{"formula": "clean (100) surface of TiN", "case": "reaction [C4H9S]* + Mo(PhEt)2 → [C4H9S]Mo(PhEt)* + PhEt (Mo(PhEt)2 = bis(ethylbenzene)molybdenum) at a full inhibitor layer of butanethiol (bound by BuSH → C4H9S* + ½ H2; 5.6 per nm²), A = 1.78 nm², P = 10 Pa", "xc": "transition-state theory on rev-vdW-DF2//r2SCAN+rVV10", "remark": "not checked against measurements; a structure isn't fully relaxed; from a constrained structure, not a true saddle; its electronic state is in doubt; the final products' energy is unknown; the reference layer relaxed to a lower form; with estimated vibrations", "common logarithm of the net per-site reaction rate in s⁻¹ at 150 °C, competition from other reactions ignored": -72.4, "common logarithm of the net per-site reaction rate in s⁻¹ at 250 °C, competition from other reactions ignored": -58.9, "common logarithm of the net per-site reaction rate in s⁻¹ at 350 °C, competition from other reactions ignored": -49.7}
{"formula": "amorphous Si3N4 with 4.3 NH2 and 4.3 NH per nm²", "case": "reaction [C2F3O2]* + HfCp(NMe2)3 → NMe2* + [C2F3O2]Hf(C5H5)(NMe2)2 (HfCp(NMe2)3 = (cyclopentadienyl)tris(dimethylamido)hafnium) at a full inhibitor layer of CF3COOH (bound by CF3COOH + NH2* → C2O2F3* + NH3; 3.4 per nm²), 1.16 nm² cell, gas at 10 Pa", "xc": "transition-state theory on HSE06-D3(BJ)//r2SCAN+rVV10", "remark": "not checked against measurements; a higher saddle may lie on the way; its edge-sharing tetrahedra may be unusually reactive; one patch of a glass that a learned potential made; the slab has a lower form; with estimated vibrations", "common logarithm of the net per-site reaction rate in s⁻¹ at 150 °C, competition from other reactions ignored": -36.0, "common logarithm of the net per-site reaction rate in s⁻¹ at 250 °C, competition from other reactions ignored": -29.9, "common logarithm of the net per-site reaction rate in s⁻¹ at 350 °C, competition from other reactions ignored": -25.8}